Calculated properties

Q: What does r2SCAN give for Fe1 Ta3 [Cmcm, No. 63]?
A: The heat of formation is 0.12 eV/atom.

Task: estimate the PBEsol result for Au3 Bi1 In1 Sb1 [Cmmm, No. 65] (1/1 SL).
Answer: heat of formation -0.05 eV/atom